First-principles data

(10-2) NbS3-I surface (P-1), outermost layer S, subsurface half a plane of S and S, from the bulk band edges by r2SCAN+rVV10 → electron affinity 4.50 eV
monoclinic ordered Sr0.75Ca0.25HfO3 (Pm), V_Sr defect, site 1b at 0.5 0.5 0.44 by r2SCAN with HSE06 band edges → E(+2/+1) - E_VBM 0.30 eV, E_CBM - E(+2/+1) 5.61 eV, E(-1/-2) - E_VBM 1.19 eV, E_CBM - E(-1/-2) 4.72 eV
monoclinic SrAlF5 (P21/c), Y_Sr defect, site 4e at 0.26 0.72 0.54 by r2SCAN with HSE06 band edges → emission FWHM at 300 K for hole capture in charge state 0 0.82 eV
(010) monoclinic ordered Hg0.5Cd0.5Te surface (Cm), outermost layer HgCdTe2, subsurface HgCdTe2, from the bulk band edges by r2SCAN+rVV10 → electron affinity 4.86 eV
triclinic BaSb2F12 (P-1), Y_Ba defect by HSE06 → E(+1/-1) - E_VBM 5.18 eV, E_CBM - E(+1/-1) 2.20 eV
Au0.746Al0.254 (Fm-3m), statistically disordered mixed crystal by r2SCAN (remark: The cell didn't keep the structure that is given, since its atoms lie 0.47 Å (rms) from their sites, so its values are those of a distorted form) → average Au–Au bond length 3.02 angstrom, average Au–Al bond length 2.82 angstrom, average Al–Al bond length 3.20 angstrom
CuAs2O6 (C2/c), (100) surface, ending in half a plane of Cu over O, from the bulk band edges by HSE06 → electron affinity 4.26 eV
(111) monoclinic Mg2Ge3O8 surface (C2/m), outermost layer O, subsurface GeO by r2SCAN → vertical relaxation of surface oxygen (negative towards the centre of the slab) -0.05 angstrom